Calculated properties

Task: estimate the DLPNO-CCSD(T)/CBS//B3LYP-D4 plus ωB97M-V/SMD solvation result for the breaking of the Si-N bond in a cluster model of SiCN, SiF₃-N(CH₃)₂, on reaction with F⁻ in the aqueous phase (3 additional explicit water molecules, 1 M etchant, associative mechanism) (remark: this method missed its lab check; rough, as its top isn't a saddle; ωB97M-V's Si-N barriers are far below those from measured etch rates).
Answer: ΔG‡(25 °C, largest rise from reactants or any earlier minimum) 42.0 kJ mol⁻¹ and log10 of the per-bond transition state theory rate in s⁻¹ at 25 °C in 1 M etchant 5.4

Task: estimate the PBE0-D3(BJ)/SMD//B3LYP-D4 result for the aqueous oxidation of the Ge-Si bond of Ge(OH)F2-SiH3 (a cluster model of SiGe) by HO2⁻ (3 further explicit waters, etchant at 1 mol/L, a second alternative to the lowest path found, multistep oxidation) (remark: this method missed its lab check; ωB97M-V's barriers for Ge and SiGe are far above those from measured etch rates).
Answer: ΔG‡(25 °C, largest rise from reactants or any earlier minimum) 119.7 kJ mol⁻¹

Task: estimate the ωB97M-V/SMD//B3LYP-D4 result for the H₃PO₄-driven Si-O bond-breaking step of Si(CH₃)₂-O within the low-k organosilicate model ring Si(CH₃)₂O(SiH₂O), in water (3 additional explicit water molecules, 1 M etchant, associative mechanism) (remark: this method missed its lab check).
Answer: ΔG‡(25 °C, largest rise from reactants or any earlier minimum) 53.3 kJ mol⁻¹, log10 of the per-bond transition state theory rate in s⁻¹ at 25 °C in 1 M etchant 3.5 and log10 of the dilute-limit bimolecular TST rate constant per bond in M⁻¹ s⁻¹ at 25 °C 3.5

Task: estimate the PBE0-D3(BJ)/SMD//B3LYP-D4 result for the aqueous cleavage of the Si-Si bond of Si(OH)3-SiH2BH3⁻ (a cluster model of boron-doped silicon) by water (3 additional explicit water molecules, pure water, associative mechanism) (remark: this method missed its lab check).
Answer: ΔG‡(25 °C, largest rise from reactants or any earlier minimum) 150.2 kJ mol⁻¹ and log10 of the per-bond transition state theory rate in s⁻¹ at 25 °C in pure H2O -13.5

Task: estimate the DLPNO-CCSD(T)/CBS//B3LYP-D4 plus ωB97M-V/SMD solvation result for Si-Si bond cleavage in SiH(SiH₃)F-SiH₃ (a cluster model of silicon) by NH₂O⁻ in aqueous solution (3 additional explicit water molecules, 1 M etchant, associative mechanism) (remark: this method missed its lab check).
Answer: ΔG‡(25 °C, largest rise from reactants or any earlier minimum) 60.6 kJ mol⁻¹ and log10 of the per-bond transition state theory rate in s⁻¹ at 25 °C in 1 M etchant 2.2

Q: What does LC-ωPBE-D3(BJ)/SMD//B3LYP-D4 give for the oxidation of the Ge–Si bond in SiGe (modeled by the cluster GeH(OH)₂-SiH₃) by H₂O₂ combined with HCl in aqueous solution (nonconcerted oxidation, 3 additional explicit H₂O, 1 M preformed etchant complex) (remark: this method missed its lab check; ωB97M-V's barriers for Ge and SiGe are far above those from measured etch rates)?
A: The ΔG‡(25 °C, largest rise from reactants or any earlier minimum) is 97.5 kJ mol⁻¹ and the log10 of the Eyring rate constant per bond (s⁻¹) at 25 °C and 1 M preassociated etchant is -4.3.

Task: estimate the PBE0-D3(BJ)/SMD//B3LYP-D4 result for the Ti–O scission reaction between H₃PO₄ and a water-solvated titanium silicate cluster (TiF₃-OSi(OH)₃) (extra explicit waters: 3, etchant: 1 M, path: new group binds to the metal first) (remark: this method missed its lab check; the metal has fewer neighbors than in many solids, so may react far more easily than its film; the metal may hold too few waters; ωB97M-V's barriers on metals are below measured ones; forms with a further bridge, which can be much lower, were left out).
Answer: ΔG‡(25 °C, largest rise from reactants or any earlier minimum) 46.6 kJ mol⁻¹ and log10 of the per-bond transition state theory rate in s⁻¹ at 25 °C in 1 M etchant 4.6

Task: estimate the r2SCAN-D4/SMD//B3LYP-D4 result for the aqueous reaction Si(NHSiH₃)(NH₂)₂-NH₂ + H₂F₃⁻ (Si–N scission, SiN_x cluster model) (3 additional explicit water molecules, 1 M etchant, associative mechanism) (remark: this method missed its lab check; ωB97M-V's Si-N barriers are far below those from measured etch rates).
Answer: ΔG‡(25 °C, largest rise from reactants or any earlier minimum) 27.3 kJ mol⁻¹ and log10 of the per-bond transition state theory rate in s⁻¹ at 25 °C in 1 M etchant 8.0

Q: What does PBE0-D3(BJ)/SMD//B3LYP-D4 give for H₂PO₄⁻-induced Si–O bond scission in Si(OSiH₃)(CH₃)₂–OSiH₃ (low-k OSG cluster model) in aqueous solution (3 additional explicit water molecules, 1 M etchant, associative mechanism) (remark: this method missed its lab check)?
A: The ΔG‡(25 °C, largest rise from reactants or any earlier minimum) is 83.7 kJ mol⁻¹ and the log10 of the per-bond transition state theory rate in s⁻¹ at 25 °C in 1 M etchant is -1.9.

Task: estimate the ωB97M-V/SMD//B3LYP-D4 result for the aqueous oxidation of the Si-Si bond of Si(OSiH3)(SiH3)(OH)-SiH3 (a cluster model of silicon with oxygen) by peracetic acid (3 further explicit waters, etchant at 1 mol/L, an alternative to the lowest path found, multistep oxidation) (remark: this method missed its lab check).
Answer: ΔG‡(25 °C, largest rise from reactants or any earlier minimum) 81.4 kJ mol⁻¹

Q: What does ωB97M-V/SMD//B3LYP-D4 give for Si–Si bond cleavage in SiH(SiH₃)F-SiH₃ (a cluster model of silicon) via acid hydrolysis with aqueous H₃O⁺ (3 added explicit waters, c(etchant) = 1 mol/L, direct no-adduct path instead of the lowest path located) (remark: this method missed its lab check; probably too high, as the hydronium must stay beside the bond)?
A: The ΔG‡(25 °C, largest rise from reactants or any earlier minimum) is 161.8 kJ mol⁻¹.

Q: What does ωB97M-V/C-PCM//B3LYP-D4 give for the aqueous cleavage of the Hf-O bond of Hf(OH)3-OAl(OH)2(H2O) (a cluster model of doped or mixed HfO2) by F⁻ (extra explicit waters: 3, etchant: 1 M, path: new group binds to the metal first) (remark: this method missed its lab check; the metal has fewer neighbors than in many solids, so may react far more easily than its film; the metal may hold too few waters; ωB97M-V's barriers on metals are below measured ones; forms with a further bridge, which can be much lower, were left out)?
A: The ΔG‡(25 °C, largest rise from reactants or any earlier minimum) is 51.1 kJ mol⁻¹ and the log10 of the per-bond transition state theory rate in s⁻¹ at 25 °C in 1 M etchant is 3.8.

Task: estimate the PBE0-D3(BJ)/SMD//B3LYP-D4 result for H₃PO₄ attack on a Si(OH)F₂-OSiH₃ cluster representing SiO₂ with Si–O bond rupture in aqueous medium (2 additional explicit water molecules, 1 M etchant, associative mechanism) (remark: this method missed its lab check).
Answer: ΔG‡(25 °C, largest rise from reactants or any earlier minimum) 45.9 kJ mol⁻¹ and log10 of the per-bond transition state theory rate in s⁻¹ at 25 °C in 1 M etchant 4.8

Task: estimate the ωB97M-V/C-PCM//B3LYP-D4 result for the aqueous reaction Si(NHSiH₃)(NH₂)₂-NH₂ + F⁻ + NH₄⁺ (Si–N cleavage, silicon nitride cluster model) (3 extra explicit H2O, [preassociated etchant] = 1 M, associative mechanism) (remark: this method missed its lab check; ωB97M-V's Si-N barriers are far below those from measured etch rates).
Answer: ΔG‡(25 °C, largest rise from reactants or any earlier minimum) 43.5 kJ mol⁻¹ and log10 of the Eyring rate constant per bond (s⁻¹) at 25 °C and 1 M preassociated etchant 5.2

Q: What does ωB97M-V/C-PCM//B3LYP-D4 give for the aqueous cleavage of the Ge-H bond of GeH3-H by water (helped by NH3) (3 further explicit waters, etchant at 1 mol/L, direct path with no adduct) (remark: this method missed its lab check; ωB97M-V's barriers for Ge and SiGe are far above those from measured etch rates)?
A: The ΔG‡(25 °C, largest rise from reactants or any earlier minimum) is 153.0 kJ mol⁻¹ and the log10 of the per-bond transition state theory rate in s⁻¹ at 25 °C in 1 M etchant is -14.0.

Q: What does DLPNO-CCSD(T)/CBS//B3LYP-D4 plus ωB97M-V/SMD solvation give for the aqueous cleavage of the Si-O bond of Si(CH3)3-OH (a cluster model of a low-k organosilicate) by OH⁻ (3 additional explicit water molecules, 1 M etchant, associative mechanism) (remark: this method missed its lab check)?
A: The ΔG‡(25 °C, largest rise from reactants or any earlier minimum) is 79.0 kJ mol⁻¹ and the log10 of the per-bond transition state theory rate in s⁻¹ at 25 °C in 1 M etchant is -1.0.

Task: estimate the r2SCAN-D4/SMD//B3LYP-D4 result for H₃PO₄-assisted hydrolysis of the Si–N bond in the SiCN cluster model SiF₃-N(CH₃)SiH₃ in aqueous solution (3 additional explicit water molecules, 1 M etchant, associative mechanism) (remark: this method missed its lab check; ωB97M-V's Si-N barriers are far below those from measured etch rates).
Answer: ΔG‡(25 °C, largest rise from reactants or any earlier minimum) 47.1 kJ mol⁻¹ and log10 of the per-bond transition state theory rate in s⁻¹ at 25 °C in 1 M etchant 4.5

Q: What does r2SCAN-D4/SMD//B3LYP-D4 give for HF attack on a Ge(SiH₃)(OH)₂-SiH₃ cluster representing SiGe with Ge–Si bond rupture in aqueous medium (6 additional explicit water molecules, 1 M etchant, associative mechanism) (remark: this method missed its lab check; ωB97M-V's barriers for Ge and SiGe are far above those from measured etch rates)?
A: The ΔG‡(25 °C, largest rise from reactants or any earlier minimum) is 137.1 kJ mol⁻¹ and the log10 of the per-bond transition state theory rate in s⁻¹ at 25 °C in 1 M etchant is -11.2.

Task: estimate the ωB97M-V/SMD//B3LYP-D4 result for acid hydrolysis of the Si–N bond in the silicon nitride cluster model SiF₃-NHSiH₃ by H₃O⁺ in aqueous solution (no further explicit waters, etchant at 1 mol/L, associative path) (remark: this method missed its lab check; with so few waters the barrier may be far off; ωB97M-V's Si-N barriers are far below those from measured etch rates).
Answer: ΔG‡(25 °C, largest rise from reactants or any earlier minimum) 90.8 kJ mol⁻¹, log10 of the per-bond transition state theory rate in s⁻¹ at 25 °C in 1 M etchant -3.1 and log10 of the dilute-limit bimolecular TST rate constant per bond in M⁻¹ s⁻¹ at 25 °C -0.7

Q: What does r2SCAN-D4/SMD//B3LYP-D4 give for the aqueous-phase hydrolysis of the Sn-O linkage by H₃O⁺ in the Sn(OH)₃-OSn(OH)₃ cluster representing SnO₂ (with 4 extra water molecules treated explicitly, 1 mol L⁻¹ etchant, via hydrolysis) (remark: this method missed its lab check; the metal has fewer neighbors than in many solids, so may react far more easily than its film; the metal may hold too few waters; ωB97M-V's barriers on metals are below measured ones; forms with a further bridge, which can be much lower, were left out)?
A: The ΔG‡(25 °C, largest rise from reactants or any earlier minimum) is 40.4 kJ mol⁻¹ and the log10 of the per-bond transition state theory rate in s⁻¹ at 25 °C in 1 M etchant is 5.7.

Task: estimate the ωB97M-V/SMD//B3LYP-D4 result for acid hydrolysis of the Si–N bond in the silicon nitride cluster model Si(NHSiH₃)₂(NH₂)-NHSiH₃ by H₃O⁺ in aqueous solution (associative alternative to the lowest reaction path identified, at 1 M etchant with 3 more explicit waters) (remark: this method missed its lab check; rough, as a constrained structure stands in for a saddle; ωB97M-V's Si-N barriers are far below those from measured etch rates).
Answer: ΔG‡(25 °C, largest rise from reactants or any earlier minimum) 32.9 kJ mol⁻¹

Task: estimate the PBE0-D3(BJ)/SMD//B3LYP-D4 result for the aqueous cleavage of the Si-H bond of Si-H at a corner of a ten-atom cage cut from silicon and capped with H, as on a (111) face (a cluster model of silicon) by F⁻ with NH4⁺ (3 extra explicit H2O, [preassociated etchant] = 1 M, associative mechanism) (remark: this method missed its lab check).
Answer: ΔG‡(25 °C, largest rise from reactants or any earlier minimum) 125.7 kJ mol⁻¹ and log10 of the Eyring rate constant per bond (s⁻¹) at 25 °C and 1 M preassociated etchant -9.2

Task: estimate the PBE0-D3(BJ)/SMD//B3LYP-D4 result for the aqueous-phase hydrolysis of the Mo-O linkage by H₃O⁺ in the MoO₂(OH)-OMoO₂OH cluster representing MoO₃ (with 2 extra water molecules treated explicitly, 1 mol L⁻¹ etchant, via hydrolysis) (remark: this method missed its lab check; the metal has fewer neighbors than in many solids, so may react far more easily than its film; the metal may hold too few waters; ωB97M-V's barriers on metals are below measured ones; forms with a further bridge, which can be much lower, were left out).
Answer: ΔG‡(25 °C, largest rise from reactants or any earlier minimum) 63.6 kJ mol⁻¹ and log10 of the per-bond transition state theory rate in s⁻¹ at 25 °C in 1 M etchant 1.7

Q: What does LC-ωPBE-D3(BJ)/SMD//B3LYP-D4 give for Si-Si bond cleavage in SiH(SiH₃)₂-SiH₃ (a cluster model of silicon) by OH⁻ in aqueous solution (4 additional explicit water molecules, 1 M etchant, associative mechanism) (remark: this method missed its lab check)?
A: The ΔG‡(25 °C, largest rise from reactants or any earlier minimum) is 75.6 kJ mol⁻¹ and the log10 of the per-bond transition state theory rate in s⁻¹ at 25 °C in 1 M etchant is -0.5.

Q: What does PBE0-D3(BJ)/SMD//B3LYP-D4 give for Si-Si bond oxidation by H₂O₂ in water (silicon cluster model Si(SiH₃)(OH)₂-SiH₃) (microsolvated by 4 additional H2O, c(etchant) = 1 mol/L, oxidation in multiple steps) (remark: this method missed its lab check)?
A: The ΔG‡(25 °C, largest rise from reactants or any earlier minimum) is 75.5 kJ mol⁻¹ and the log10 of the per-bond transition state theory rate in s⁻¹ at 25 °C in 1 M etchant is -0.4.

Q: What does ωB97M-V/SMD//B3LYP-D4 give for the aqueous cleavage of the In-As bond of In(OH)2(H2O)-AsH2 (a cluster model of InAs) by HF (2 further explicit waters, etchant at 1 mol/L, an alternative to the lowest path found, a path on which the metal first binds the new group) (remark: this method missed its lab check; rough, as a constrained structure stands in for a saddle; the metal has fewer neighbors than in many solids, so may react far more easily than its film; the metal may hold too few waters; ωB97M-V's barriers on metals are below measured ones)?
A: The ΔG‡(25 °C, largest rise from reactants or any earlier minimum) is 103.2 kJ mol⁻¹.

Task: estimate the LC-ωPBE-D3(BJ)/SMD//B3LYP-D4 result for silicon–hydrogen bond cleavage by the OH⁻ ion in water for silicon modeled as a SiH(SiH₃)F-H cluster (associative alternative to the lowest reaction path identified, at 1 M etchant with 3 more explicit waters) (remark: this method missed its lab check; rough, as a constrained structure stands in for a saddle).
Answer: ΔG‡(25 °C, largest rise from reactants or any earlier minimum) 54.5 kJ mol⁻¹

Q: What does ωB97M-V/C-PCM//B3LYP-D4 give for NH₃ attack on an Al(OH)₂(H₂O)-NHAl(OH)₂(H₂O) cluster representing AlN with Al–N bond rupture in aqueous medium (extra explicit waters: 3, etchant: 1 M, path: new group binds to the metal first) (remark: this method missed its lab check; the metal has fewer neighbors than in many solids, so may react far more easily than its film; the metal may hold too few waters; ωB97M-V's barriers on metals are below measured ones; forms with a further bridge, which can be much lower, were left out)?
A: The ΔG‡(25 °C, largest rise from reactants or any earlier minimum) is 53.5 kJ mol⁻¹ and the log10 of the per-bond transition state theory rate in s⁻¹ at 25 °C in 1 M etchant is 3.4.

Q: What does ωB97M-V/C-PCM//B3LYP-D4 give for neutral hydrolysis in water of the Zr–O bond in the Zr silicate cluster model Zr(OSiH₃)₂(OH)–OSiH₃ (neat H₂O, hydrolytic route, 3 added explicit H₂O) (remark: this method missed its lab check; the metal has fewer neighbors than in many solids, so may react far more easily than its film; the metal may hold too few waters; ωB97M-V's barriers on metals are below measured ones; forms with a further bridge, which can be much lower, were left out)?
A: The ΔG‡(25 °C, largest rise from reactants or any earlier minimum) is 66.3 kJ mol⁻¹ and the log10 of the per-bond transition state theory rate in s⁻¹ at 25 °C in pure H2O is 1.2.

Task: estimate the r2SCAN-D4/SMD//B3LYP-D4 result for Si-Si bond oxidation in an aqueous medium with ClO⁻ as the oxidant (silicon represented by a SiH(SiH₃)(OH)-SiH₃ cluster) (3 further explicit waters, etchant at 1 mol/L, a second alternative to the lowest path found, multistep oxidation) (remark: this method missed its lab check; only the oxidant's O transfer was searched, and its Cl transfer may be much faster).
Answer: ΔG‡(25 °C, largest rise from reactants or any earlier minimum) 35.7 kJ mol⁻¹

Q: What does PBE0-D3(BJ)/SMD//B3LYP-D4 give for the aqueous cleavage of the Si-O bond of Si(OSiH3)2(OH)-OH (a cluster model of SiO2) by water (3 further explicit waters, in pure water, associative path) (remark: this method missed its lab check)?
A: The ΔG‡(25 °C, largest rise from reactants or any earlier minimum) is 85.6 kJ mol⁻¹ and the log10 of the per-bond transition state theory rate in s⁻¹ at 25 °C in pure H2O is -2.2.

Task: estimate the r2SCAN-D4/SMD//B3LYP-D4 result for the wet-etch step in which HF and H₃O⁺ in water jointly break the Hf-O bond of the HfO₂ cluster model Hf(OH)₃-OHf(OH)₃ (1 M preassembled etchant plus 3 more explicit water molecules, initial binding of the incoming ligand at the metal, not the lowest channel identified) (remark: this method missed its lab check; the metal has fewer neighbors than in many solids, so may react far more easily than its film; the metal may hold too few waters; ωB97M-V's barriers on metals are below measured ones; forms with a further bridge, which can be much lower, were left out).
Answer: ΔG‡(25 °C, largest rise from reactants or any earlier minimum) 49.6 kJ mol⁻¹